Calculated properties

crystal; symmetry; theory; small-sphere absorption in water over the 400–700 nm range [μm²/μm³]; small-sphere absorption in water over the 700–1350 nm range [μm²/μm³]
SiSr3Zn3; C2/m, monoclinic; DFT-r2SCAN; 22; 8.0
As4AuCa2Cu3; P-4m2, tetragonal; DFT-r2SCAN; 16; 7.9
Ho2O2Sb; I4/mmm, tetragonal; DFT-r2SCAN; 27; 3.2
AsBiGaO6; P-31c, trigonal; DFT-r2SCAN; 16; 12
L12 Co3Ti; Pm-3m, cubic; DFT-r2SCAN; 8.8; 3.0
AuSr2Zn7; P-4m2, tetragonal; DFT-r2SCAN; 23; 3.5
Pd2Si2Zr; Cmc21, orthorhombic; DFT-r2SCAN; 16; 5.5
Ca3ZrNb2N6; C2/m; DFT-r2SCAN; 8.0; 22
ScCo4Ru; F-43m; DFT-r2SCAN; 11; 4.0
Au9BaCu2; I41/amd, tetragonal; DFT-r2SCAN; 28; 3.1
Ca2PdPtZn; Imm2; DFT-r2SCAN; 25; 8.6
Gd2Cu2Tl; Cmmm; DFT-r2SCAN; 20; 7.0
Ag4InMg3; R-3m, rhombohedral; DFT-r2SCAN; 11; 5.1
NbRuSn; P-62m; DFT-r2SCAN; 7.9; 2.4
B2CoFeHf; I-4m2, tetragonal; DFT-r2SCAN; 15; 4.7
In4Pd5Ti; P4/mmm, tetragonal; DFT-r2SCAN; 22; 5.3
Ca2Pt2Sb; C2/c; DFT-r2SCAN; 18; 6.6
HfPtZr2; Imm2, orthorhombic; DFT-r2SCAN; 16; 4.0
Fr2O4Rh3; Fmmm, orthorhombic; DFT-r2SCAN; 15; 17
GaPt4Si; P4/mmm, tetragonal; DFT-r2SCAN; 18; 4.5
In8Bi; I4/mmm; DFT-r2SCAN; 4.6; 1.1
Ag5Zn; P-62m, hexagonal; DFT-r2SCAN; 22; 1.3
B2CoN2RhY2; P-4m2, tetragonal; DFT-r2SCAN; 19; 6.5
CsYAuTe3; Cmcm; r2SCAN+rVV10; 4.4; 13